V (Im-3m), in tension along [111], other stresses relaxed
functional: DFT (r2SCAN)
stiffness of the softest long-wavelength acoustic wave (at 20% tensile strain): 28.5 GPa

MoS2 (P63/mmc), 2H polytype, in shear on (10-10) along [-12-10], other stresses relaxed
functional: r²SCAN+rVV10
stiffness of the softest long-wavelength acoustic wave (at 10.5% shear strain): 3.7 GPa
stiffness of the softest long-wavelength acoustic wave (at 14% shear strain): 0.5 GPa

CoSi (P213), B20 structure, in shear on (001) along [010], other stresses relaxed
functional: DFT (r2SCAN)
stiffness of the softest long-wavelength acoustic wave (at 15.8% shear strain): 26.2 GPa

NbSi2 (P6222), C40 structure, in tension along [10-10], other stresses relaxed
functional: DFT (r2SCAN)
stiffness of the softest long-wavelength acoustic wave (at 15% tensile strain): 8.6 GPa

NiAl (Pm-3m), under a constant hydrostatic tension of 2 GPa, in shear on (110) along [001], other stresses relaxed, stress and strain counted from the hydrostatic state
functional: DFT (r2SCAN)
stiffness of the softest long-wavelength acoustic wave (at 14% shear strain): 15.7 GPa
stiffness of the softest long-wavelength acoustic wave (at 17.5% shear strain): 6.0 GPa

Ti2N (P42/mnm), anti-rutile-type structure, in shear on (010) along [001], other stresses relaxed
functional: DFT (r2SCAN)
stiffness of the softest long-wavelength acoustic wave (at 17.5% shear strain): 17.0 GPa

TiAl (P4/mmm), L10 structure, in uniaxial strain normal to (100), lateral lattice held
functional: DFT (r2SCAN)
remark: run without spin, though a magnetic state lies lower at the highest stress
stiffness of the softest long-wavelength acoustic wave (at 12% tensile strain): 14.4 GPa
stiffness of the softest long-wavelength acoustic wave (at 18% tensile strain): 7.5 GPa

BaF2 (Fm-3m), fluorite structure, (111)[11-2] shear, other stress components relaxed
functional: DFT (r2SCAN)
stiffness of the softest long-wavelength acoustic wave (at 21% shear strain): 12.7 GPa
stiffness of the softest long-wavelength acoustic wave (at 24.5% shear strain): 8.8 GPa

IrAl3 (P63/mmc), Na3As-type structure, in shear on (01-10) along [2-1-10], other stresses relaxed
functional: DFT (r2SCAN)
stiffness of the softest long-wavelength acoustic wave (at 21% shear strain): 0.7 GPa

PtAl2 (Fm-3m), fluorite-type structure, in compression along [111], other stresses relaxed
functional: DFT (r2SCAN)
stiffness of the softest long-wavelength acoustic wave (at 4% compressive strain): 23.7 GPa
stiffness of the softest long-wavelength acoustic wave (at 6% compressive strain): 7.4 GPa

InN (P6_3mc), hexagonal wurtzite, shear plane (10-10), shear direction [-12-10], cell otherwise free to deform
functional: DFT (r2SCAN)
stiffness of the softest long-wavelength acoustic wave (at 21% shear strain): 11.7 GPa

TiAl3 (I4/mmm), D0₂₂, ideal shear in the (010)[100] system, relaxed (other stresses zero)
functional: DFT (r2SCAN)
stiffness of the softest long-wavelength acoustic wave (at 21% shear strain): 20.1 GPa

CdTe (F-43m), isotropic in-plane tensile strain, (110) orientation, out-of-plane lattice spacing optimized
functional: DFT (r2SCAN)
remark: past the first instability in r2SCAN
stiffness of the softest long-wavelength acoustic wave (at 12% biaxial strain): 3.2 GPa
stiffness of the softest long-wavelength acoustic wave (at 14% biaxial strain): -11.4 GPa

Pd (Fm-3m), under uniaxial tension along [111], all other stress components relaxed
functional: DFT (r2SCAN)
remark: a lower, probably false magnetic state was set aside
stiffness of the softest long-wavelength acoustic wave (at 5% tensile strain): 9.4 GPa
stiffness of the softest long-wavelength acoustic wave (at 7.5% tensile strain): 1.4 GPa

WC (P-6m2), WC-type phase, compressed in the [10-10] direction under uniaxial stress conditions
functional: DFT (r2SCAN)
remark: past the first instability in r2SCAN
stiffness of the softest long-wavelength acoustic wave (at 16% compressive strain): -10.1 GPa

GeTe (R3m), polar rhombohedral structure, in biaxial tension in (0001), equal strains in the plane, free along its normal
functional: DFT (r2SCAN)
remark: past the first instability in r2SCAN
stiffness of the softest long-wavelength acoustic wave (at 4% biaxial strain): -11.8 GPa
stiffness of the softest long-wavelength acoustic wave (at 8% biaxial strain): 0.3 GPa
stiffness of the softest long-wavelength acoustic wave (at 14% biaxial strain): 2.7 GPa

MgAl2O4 (Fd-3m), spinel, [111] tension, all other stress components relaxed
functional: DFT (r2SCAN)
stiffness of the softest long-wavelength acoustic wave (at 17.5% tensile strain): 10.3 GPa

TaC (Fm-3m), in shear on (111) along [11-2], other stresses relaxed
functional: DFT (r2SCAN)
remark: past the first instability in r2SCAN
stiffness of the softest long-wavelength acoustic wave (at 14% shear strain): 127.2 GPa
stiffness of the softest long-wavelength acoustic wave (at 17.5% shear strain): 109.7 GPa
stiffness of the softest long-wavelength acoustic wave (at 28% shear strain): 45.7 GPa
stiffness of the softest long-wavelength acoustic wave (at 42% shear strain): -31.7 GPa